DFT results

Calculations on a Ga vacancy with added 3 H near the interface of amorphous Al2O3 on β-Ga2O3(-201) (2.3 Å into the β-Ga2O3 from interface 1) with DFT-HSE06 (remark: one site in one model; shallow levels aren't counted) yield a stable charge across the gap of β-Ga2O3 of 0.00 e.